First-principles data

DFT (PBEsol) run on intermetallic La₃RhPt₂Sn₃ (P-62m) finished: bulk modulus = 107 GPa
DFT (r2SCAN) run on Pb5SSe3Te (Cm), (010) surface, 4.3 Å film finished: surface energy = 0.22 J/m²
DFT (r2SCAN) run on CaLaNi4Ge2 (P-6m2), (11-20) surface, 4.1 Å film finished: density of states within about 0.2 eV of the Fermi level = 0.836 states/eV per atom
DFT (r2SCAN) run on intermetallic Ta₂CoAl₃ (P6₃/mmc), neutral Al vacancy (VAl), 36-atom cell finished: density of states within about 0.4 eV of the Fermi level = 0.737 states/eV per atom
DFT (PBEsol) run on hafnium zirconium nickel antimonide (Hf₃Zr₃NiSb₂) (P31m), neutral Zr antisite on the Hf site (ZrHf), 27-atom cell, from the pure elements finished: formation energy = -0.02 eV
hybrid DFT (HSE06) run on lead tin selenide (PbSnSe₂) (P-1), substitutional As impurity at the Se site (AsSe) (next to 2 Pb and 4 Sn), 1 in 12 finished: calculated gap between filled and empty levels = 0.000 eV
sX-LDA run on AgIBr₂ (C2/m), (100) surface plane, 14.7 Å film finished: electron affinity = 5.35 eV
rVV10 run on magnesium scandium bromide (MgSc₂Br₆) (C2/m) finished: bulk modulus = 25 GPa
r2SCAN+SOC run on intermetallic IrRh₂In₃ (Cmmm), (010) surface plane, 13.1 Å film (remark: doubtful: it includes the strain energy of another functional's geometry) finished: surface energy = 1.35 J/m²
DFT (PBEsol) run on Pb₇STe₆ (C2/m) finished: calculated widest gap near the Fermi level = 0.519 eV, calculated gap between filled and empty levels = 0.519 eV
DFT (r2SCAN) run on ThP₂S₆ (P4₂/m), (101) surface plane, 11.3 Å film finished: calculated smallest direct gap = 2.384 eV
DFT (PBEsol) run on cobalt palladium antimonide (CoPdSb₂) (P-3m1) finished: elastic Debye temperature = 302.1 K
mBEEF run on delta-Pd₂Al₃, substitutional Cu impurity at the Al site (CuAl) (11-fold site), 11.1% Cu finished: density of states within about 0.4 eV of the Fermi level = 0.302 states/eV per atom
MACE-MPA-0 (machine-learned potential) run on hafnium zirconium tantalum nitride (Hf₃Zr₂TaN₆) (P3m1) finished: bulk modulus = 264 GPa
r2SCAN+rVV10 run on potassium copper vanadium selenide (K₂CuVSe₄) (Fddd), (100) surface plane, 4.2 Å film finished: ionization energy = 4.17 eV
DFT (PBEsol) run on Cs2RbFeF6 (Fm-3m), neutral Rb interstitial, 30-atom cell, from the pure elements finished: formation energy = 0.85 eV
DFT (PBEsol) run on intermetallic In₂Au₂Sn (P-3m1) finished: density of states within about 0.2 eV of the Fermi level = 0.362 states/eV per atom, shear modulus (Hill average) = 9.35 GPa, Young's modulus (Hill average) = 26.84 GPa, elastic constant C11 = 82.93 GPa, elastic constant C12 = 61.03 GPa, elastic constant C13 = 65.66 GPa
hybrid DFT (HSE06) run on magnesium bismuth oxide (MgBiO₃) (R3), substitutional Sc impurity at the Mg site (ScMg) (site 2 of 2), 1 in 8 finished: calculated gap between filled and empty levels = 0.000 eV
r2SCAN+rVV10 run on mercury zinc sulfide (Hg₃ZnS₄) (Cm) finished: formation energy = -0.43 eV per atom
WC run on Ba3LaO4 (P-1), S substituting for O (next to 4 Ba and 2 La), 1 in 16 finished: density of states within about 0.4 eV of the Fermi level = 0.230 states/eV per atom
HSEsol run on Pb₆Se₅Te (P-3m1), (10-10) surface plane, 11.3 Å film finished: calculated smallest direct gap = 1.166 eV
vdW-DF2 run on magnesium copper phosphide (MgCu₄P₂), (001) film, about 9 Å thick (on the ordered crystal's own axes) finished: density of states within about 0.2 eV of the Fermi level = 0.161 states/eV per atom
DFT (r2SCAN) run on lutetium scandium vanadium oxide (LuScV₂O₈) (I-4) finished: volume = 10.9 Å³ per atom
SevenNet-l3i5+D3(BJ) (machine-learned potential) run on Cs₂AgAuCl₄F₂ (Fmmm) finished: highest zone-centre vibration of the computed cell = 416.6 cm⁻¹
rev-vdW-DF2 run on RuPd5GeSi2 (Amm2), (110) surface, 6.9 Å film finished: calculated band gap = 0.00 eV
hybrid DFT (HSE06) run on intermetallic SrMgRh₄ (F-43m), neutral interstitial O (Oᵢ), 24-atom cell finished: density of states within about 0.4 eV of the Fermi level = 0.542 states/eV per atom
vdW-DF3-opt2 run on intermetallic La₄Zn₃Bi₈ (Fmm2), neutral La antisite on the Zn site (LaZn) (site 1 of 2), 30-atom cell, from the pure elements (remark: doubtful: it includes the strain energy of another functional's geometry) finished: formation energy = 0.93 eV
DFT (PBEsol) run on MgCd3Zn4O8 (Pm) finished: calculated widest gap near the Fermi level = 0.314 eV, calculated gap between filled and empty levels = 0.314 eV
DFT (r2SCAN) run on intermetallic Y₂CuGa (P4/mmm), (110) surface plane, 4.9 Å film finished: mean distance to the nearest neighbour = 2.793 Å, distance between the film's outermost nuclei = 2.577 Å, shortest distance between two atoms = 2.728 Å
DFT (PBEsol) run on intermetallic Fe₅Pt₄Pd (P4/mmm) finished: lowest optical phonon at the zone centre (negative if imaginary) = 47.18 cm⁻¹
HSEsol run on α-Fe2O3 (R-3c), (11-20) surface, 4.7 Å film finished: largest spin moment on one atom = 3.829 μB
OFR2 run on indium selenide (In₃Se₄) (C2/m) finished: density of states within about 0.4 eV of the Fermi level = 0.178 states/eV per atom